## PdTeSe (P3m1), (11-20) facet, 3.9 Å thin film
PBEsol results
electron affinity χ: 4.2 eV

## NiPdMn<sub>2</sub> (P4/mmm)
PBEsol results
volume: 13 Å3/atom

## PbSn<sub>2</sub>Si (P2<sub>1</sub>/m)
PBEsol results
N(E) within ~0.2 eV of E<sub>F</sub>: 0.112 states/eV per atom

## Ga<sub>2</sub>Li<sub>3</sub> (R-3m), (0001) facet, 13.8 Å thin film
PBEsol results
work function φ: 4.3 eV

## Sn3SiGe2O12 (P2)
r2SCAN results
remark: doubtful: the cell and its end members may not have kept one structure
mixing enthalpy with respect to P2 SnSiO<sub>4</sub> and P2 SnGeO<sub>4</sub>: 3.414 meV atom⁻¹

## ScSbSTe<sub>2</sub>, Ge substitutional on Sb in a sheet, 14.3% Ge doping
PBE results
vertical height h between the lowest and highest atoms: 6.846 Å
⟨d<sub>NN</sub>⟩ (dopant site, 6-fold coordination): 2.987 Å
change in the in-plane area per atom: -1.207 %

## MoSnS<sub>4</sub> (Cm), 2D slab, 1L nanosheet
optB86b-vdW results
computed band-gap energy: 0.0 eV

## α-tin (Fd-3m), P on a lattice site, 1/32 substitution
LAK results
N(E) within ~0.4 eV of E<sub>F</sub>: 0.115 states/eV per atom

## VGaSr<sub>2</sub>O<sub>6</sub> (Fm-3m), neutral vanadium vacancy, pure-element reservoirs, 40-atom supercell
PBE results
defect formation enthalpy ΔH<sub>f</sub>: 14.4 eV

## ReMoS<sub>4</sub>, 2D slab
PBEsol results
work function φ: 4.5 eV

## NiPtSi<sub>2</sub> (Pmn2<sub>1</sub>), (100) facet, 7.0 Å thin film
r2SCAN results
work function φ: 4.9 eV

## Al<sub>5</sub>GaP<sub>6</sub> (Pm), neutral interstitial P, simulation box of 24 atoms
PBEsol results
max. displacement of host atoms: 0.850 Å

## Pd4Se7S (R3)
PET-OMat-S (machine-learned potential) results
isotropic shear modulus μ (Hill approximation): 13.04 GPa
E<sub>Hill</sub>: 37.08 GPa
Γ-point frequency of the computational cell's topmost phonon branch: 303.7 cm-1
Poisson's ratio from the Hill-averaged bulk and shear moduli: 0.422
polycrystalline longitudinal sound velocity: 3.740 km/s
polycrystalline transverse sound velocity: 1.375 km/s

## GaInSeTe, 2D slab
vdW-DF-C09 results
remark: doubtful
valence band maximum below the vacuum level: 4.9 eV

## Zn<sub>3</sub>MgGe<sub>2</sub>Si<sub>2</sub>N<sub>8</sub> (P1)
PBEsol results
m<sub>e</sub>*: 0.27 m_e

## Al<sub>4</sub>GaSb<sub>5</sub> (Cm), neutral Sb on the Al site (site 2 of 2), simulation box of 50 atoms
LDA results
remark: doubtful
computed largest energy gap near the Fermi level: 0.446 eV
computed E<sub>LUMO</sub> − E<sub>HOMO</sub>: 0.446 eV
observed: Al0.8Ga0.2Sb (alloy, F-43m): band gap = 1.49 eV (300 K, cast ingot, p-type 8.6e17 to 2.8e18 cm-3, optical)

## SnGeSSe (R3m), (11-20) surface, 8.0 Å film
PET-MAD-S 1.6 (machine-learned potential) results
surface energy per unit area: 0.3 J m⁻²

## cubic SrTiO3 (Pm-3m), Nb substituting for Ti, 1 in 8
AM05 results
remark: doubtful: it includes the strain energy of another functional's geometry
substitution energy: 1.0 eV

## Mo<sub>2</sub>W<sub>2</sub>Te<sub>5</sub>SSe<sub>2</sub> (Cm), P substitutional on Te (site 4 of 5), 1/10 substitution
PBE results
remark: doubtful: it includes the strain energy of another functional's geometry
substitution energy: 0.0 eV

## NbTaO<sub>5</sub> (Pmn2<sub>1</sub>), (100) facet, 7.7 Å thin film
PBEsol results
remark: doubtful: it includes the strain energy of another functional's geometry
surface energy per unit area: 0.8 J m⁻²

## rock-salt sodium fluoride, (001) facet, 11.4 Å thin film
PBE results
valence band maximum below the vacuum level: 6.8 eV

## GaAlNP (Cm), (010) surface, 7.0 Å film
WC results
valence band maximum below the vacuum level: 4.9 eV

## Pt2Sn3 (P63/mmc), neutral N interstitial, 30-atom cell
PBEsol results
max. displacement of host atoms: 0.300 Å

## 4H-zinc sulfide, P substitutional on S (site 1 of 2), 1/16 substitution
PBEsol results
a-axis length: 3.771 Å
unit-cell edge length c: 12.46 Å
⟨d<sub>NN</sub>⟩ (dopant site, 4-fold coordination): 2.301 Å
volumetric strain based on volume per atom: 0.181 %